transition-state theory on rev-vdW-DF2//r2SCAN+rVV10 predicts that the reaction F* + H* → HF(g) (recombinative desorption) at the two atoms of one dimer (Ge-F and Ge-H) on otherwise H-covered Si(001)-2×1 (2.36 nm² cell) (remark: r2SCAN+rVV10 missed its lab check on barriers) has a log10 of the rate constant of crossing the barrier in s⁻¹ (400 °C) of 1.5, a log10 of the rate constant of crossing the barrier in s⁻¹ (600 °C) of 4.2, a log10 of the rate constant of crossing the barrier in s⁻¹ (800 °C) of 5.9 and a log10 of the rate constant of crossing the barrier in s⁻¹ (1000 °C) of 7.1. transition-state theory on HSE06-D3(BJ)//r2SCAN+rVV10 gives the reaction SiH2Cl2(g) → SiHCl2* + H* (dissociative adsorption) at the two atoms of the upper terrace's last dimer (bare Si and bare Si) on otherwise H-covered Si(001)-(2×1) with SB steps (rebonded) (surface supercell of 4.73 nm²) (remark: r2SCAN+rVV10 missed its lab check on barriers) a log10 of the rate constant of crossing the barrier in s⁻¹ (from the adsorbed state, 800 °C) of 10.6 and a log10 of the rate constant of crossing the barrier in s⁻¹ (from the adsorbed state, 1000 °C) of 10.7.